First-principles data

Crystal; Symmetry; Case; Functional; Remark; Result
Ta2N; P-31m; interstitial Be; r2SCAN; -; "Bader charge on Be 0.53 e; local magnetic moment on Be 0 Bohr magnetons; relaxation volume 7.5 Å3; minimum Be-Ta distance 2.23 Å; minimum Be-N distance 2.57 Å"
amorphous Ga-Zn-O with Ga:Zn = 2:1; -; "Ga atom (bonded to 5 O; 3.66 Å from the defect) at an O vacancy holding one H (charge -1; as H on metal; the missing O was bonded to 2 Ga and 1 Zn; nearest metals Zn at 1.8 Å, Ga at 1.8 Å, Ga at 2.4 Å, Ga at 3.0 Å and Ga at 3.2 Å)"; r2SCAN; "such values missed their lab check; a learned potential made the glass; it may ionize in a larger cell; metals trap two of the electrons"; "⁷¹Ga quadrupole coupling C_Q (eQV_zz/h) 30.3 MHz; EFG asymmetry parameter η 0.57"
the aqueous cleavage of the Si-Cl bond of Si(SiH3)3-Cl (a cluster model of silicon after a halogen's etch) by HF2⁻; -; 4 further explicit waters, etchant at 1 mol/L, associative path; ωB97M-V/SMD//B3LYP-D4; "this method missed its lab check; rough, as its top isn't a saddle"; "Δ‡G at 25 °C (greatest increase from the reactants or any preceding local minimum) 20.5 kJ mol⁻¹; log10 of the per-bond transition state theory rate in s⁻¹ at 25 °C in 1 M etchant 9.2; Eyring log(k2/M⁻¹ s⁻¹) per bond at 25 °C and infinite dilution 9.2"
melt-quenched amorphous InGaZnO4 (quench rate 270 K/ps); -; "Ga atom (neighbours O at 1.83, 1.85, 1.85 and 1.87 Å; nearest metal Ga at 3.02 Å; 2.35 Å from the defect) at interstitial H (charge +1; as a hydroxyl; nearest metals Ga at 2.4 Å, Zn at 2.5 Å, Ga at 3.2 Å, Ga at 3.3 Å and In at 3.4 Å)"; r2SCAN ΔSCF; "not checked against measurements; a learned potential made the glass; without the cell's charged background, about 0.2 eV higher per unit of positive charge"; Ga 2p core-level binding energy shift relative to the Ga average in the defect-free film 0.45 eV
the gas-phase abstraction Ta(CH3)3Cl2 + H → Ta(CH2)(CH3)2Cl2 + H2; -; -; ωB97X-D3(BJ); -; "C–H bond distance (reacting bond, first reactant) 1.10 Å; MBO of the reacting C–H bond in reactant 1 0.93; Hirshfeld charge q_Ta in reactant 1 0.68 e; reaction-centre C charge in the first reactant by Hirshfeld partitioning -0.27 e"
bare monoclinic ZrO2(-111); -; "surface Zr atom (bonded to H and 6 O; 0.9 Å below the adsorbate-free surface's top heavy atom; one of 2 alike) beside intact adsorbed SiH4, coverage 0.75 per nm²"; r2SCAN ΔSCF on r2SCAN+rVV10 geometries; "its lab check passed, but had no case like this; its calibration, in a metal, may not carry over; at best metastable, as a reacted form is lower; less sure for a transition metal in a compound"; Zr 3d5/2 BE (vs. E_vac of the adsorbate-free surface, one-point calibration to experiment) 186.58 eV
1L MoS2 covered by amorphous Al2O3; -; "S on O's site (charge 0; 1.0 Å into the amorphous Al2O3 from the interface; nearest its centre are S at 0.0 Å, Al at 2.2 Å and Al at 2.3 Å) in a stack"; PBEsol on HSE06+D3(BJ) geometries; "atoms' shifts narrowly missed their lab check; one small model of the interface"; "S 2p ΔBE due to the defect (initial state, single atom, r = 3.1 Å from the defect centre) -0.07 eV; initial-state contribution to the defect-induced O 1s binding-energy shift ΔEB of an individual atom 3.2 Å from the defect center (algebraically 3rd highest of 3 distinct shifts at that distance) -0.22 eV; defect-induced ΔEB(O 1s) (initial state, one atom 3.2 Å from the defect center, 2nd highest of 3 distinct values there) -0.02 eV; initial-state O 1s binding-energy shift caused by the defect (mean over 2 atoms 3.2 Å from the defect's centre, the highest in value of 3 sorts there) 0.12 eV; defect-induced initial-state S 2p binding-energy shift averaged over 2 atoms 3.3 Å from the defect center -0.08 eV; O 1s ΔBE due to the defect (initial state, single atom, r = 3.4 Å from the defect centre) 0.03 eV"
a free-standing (011) film of 12 cation layers cut from polar orthorhombic (Pca21) Hf0.5Zr0.5O2; -; polar axis c, Hf and Zr in alternate planes, with 1 × (OH⁻ added on the positive face and H⁺ added on the negative face) per 37 Å² cell; r2SCAN+rVV10; "not checked against measurements; the bare film is only metastable; sensitive to the arrangement of H"; ionisation potential shift relative to the clean slab (measured from the bulk valence band maximum, averaged over the two faces) 0.27 eV